We ran r2SCAN with the gap of HSE06, with independent particles on paraelectric Bi$_{2}$Nb$_{2}$O$_{9}$Pb and found that its film extinction coefficient at 532 nm is 0.00 and its 532 nm refractive index (RI) of the film is 2.55.